Computed values

Formula & Symmetry & Case & Theory & Remark & Result \\
\hline
HfCdAg$_2$Se$_2$Te$_2$ & Fmm2 & - & DFT (PBEsol) & doubtful & CBM effective mass 0.65 m₀ \\
Ni$_3$PdSi$_4$ & Amm2 & +1% equibiaxial strain in (100) & HSE06 hybrid DFT & - & N(E) within ~0.2 eV of E$_F$ 0.196 states/eV per atom \\
Hf3LiAl2 & P4/mmm & - & vdW-DF3-opt1 & without LO-TO splitting & maximum zone-center phonon frequency (no LO-TO splitting) 401 cm⁻¹ \\
BaCu2O2 & I41/amd & +4.5% shear strain between [100] and [001] & rigid-ion Morse (force field) & without LO-TO splitting & maximum zone-center phonon frequency (no LO-TO splitting) 673 cm⁻¹ \\
ordered MnFeHf$_{0.5}$Zr$_{0.5}$Si$_2$ & C222 & shear strain of +5.4% between the [010] and [001] directions & DFT (PBEsol) & - & lowest q = 0 optical phonon frequency ν$_{opt}$ (minus sign if imaginary) 98.19 cm⁻¹ \\
CsGeTlCl6 & P312 & - & DFT (PBEsol) & - & heat of formation -1.10 eV atom⁻¹ \\
NiLaAs & P6$_3$/mmc & - & DFT-LDA & - & N(E) within ~0.2 eV of E$_F$ 0.443 states/eV per atom \\
InGaAl2N4 & R3m & - & DFT (PBEsol) & without LO-TO splitting & maximum zone-center phonon frequency (no LO-TO splitting) 766 cm⁻¹ \\